Simulation summary

According to rev-vdW-DF2, the reaction CH2C(O)NC* + O* → CHC(O)NC* + OH* on Ru(10-15) (remark: this method missed its lab check) has an activation barrier from reactants adsorbed at infinite separation of 1.51 eV. At the rev-vdW-DF2 level, the reaction MoCp2Cl2* + Zn* → MoCp2Cl* + ZnCl* on Mo(110) (remark: this method missed its lab check; the path may rise further; the barrier may be far too high, as the path may not begin at the reactant's lowest pose; only an estimate, as no saddle converged) shows an activation barrier from reactants adsorbed at infinite separation of 2.52 eV. At the optB88-vdW//rev-vdW-DF2 level, the reaction Ir(MeCp)* + O* → Ir(cyclo[C(CH2)CHCHCHCH])* + OH* on Ir(111) (remark: the same calculation in rev-vdW-DF2 missed its lab check; the barrier may be too low, as DFT didn't follow the whole path) shows an activation barrier from reactants adsorbed at infinite separation of 1.29 eV. According to r2SCAN+rVV10//rev-vdW-DF2, the reaction Rh(cod)(Cp)* + O* → Rh(cyclo[CH2CH2CHCHCH2CHCHCH])(Cp)* + OH* on Rh(111) (cod: 1,5-cyclooctadiene) (remark: the same calculation in rev-vdW-DF2 missed its lab check; DFT didn't follow the whole path; the slab's lower magnetic state isn't used) has an activation barrier from reactants adsorbed at infinite separation of 1.43 eV.